Simulation summary

Compound & Symmetry & Theory & Result \\
\hline
Ge$_{2}$LaY & Pmc2$_{1}$, #26 & DFT (r2SCAN) & average La Bader charge 1.25 e; average Y Bader charge 1.51 e; average Ge Bader charge -1.38 e \\
Mg4Ni2Sn5 & P2/m & DFT (r2SCAN) & average Mg Bader charge 1.56 e; average Ni Bader charge -1.45 e; average Sn Bader charge -0.67 e \\
F$_{6}$Hg$_{2}$Mg$_{2}$S & Fd-3m, #227 & DFT (r2SCAN) & average Mg Bader charge 1.80 e; average Hg Bader charge 0.97 e; average S Bader charge -0.34 e; average F Bader charge -0.87 e \\
BT2 & C2, #5 & DFT (r2SCAN) & average Ba Bader charge 1.63 e; average Ti Bader charge 2.29 e; average O Bader charge -1.24 e \\
ZnGeSe2 & P3m1 & r2SCAN+rVV10 & average Zn Bader charge 0.81 e; average Ge Bader charge 0.75 e; average Se Bader charge -0.78 e \\
LaTm3S6 & P21/m & DFT (r2SCAN) & average La Bader charge 1.93 e; average Tm Bader charge 1.99 e; average S Bader charge -1.32 e \\
Li3Cu2Ge2 & R-3m & DFT (r2SCAN) & average Li Bader charge 0.85 e; average Cu Bader charge -0.45 e; average Ge Bader charge -0.83 e \\
Ag$_{2}$F$_{6}$V & P4$_{2}$/mnm, #136 & r2SCAN+U & average Ag Bader charge 0.85 e; average V Bader charge 2.42 e; average F Bader charge -0.69 e \\
PdRu$_{2}$Sc$_{8}$ & Imm2, #44 & DFT (r2SCAN) & average Sc Bader charge 1.28 e; average Ru Bader charge -3.55 e; average Pd Bader charge -3.11 e \\
Ge$_{7}$Mn$_{2}$Y$_{3}$ & Cmmm, #65 & DFT (r2SCAN) & average Y Bader charge 1.68 e; average Mn Bader charge 0.09 e; average Ge Bader charge -0.75 e \\
AgO$_{12}$P$_{3}$Th$_{2}$ & Cc, #9 & DFT (r2SCAN) & average Ag Bader charge 0.78 e; average Th Bader charge 2.95 e; average P Bader charge 3.88 e; average O Bader charge -1.53 e \\
NiPd$_{6}$Ti & P4/mmm, #123 & DFT (r2SCAN) & average Ti Bader charge 1.61 e; average Ni Bader charge 0.40 e; average Pd Bader charge -0.33 e \\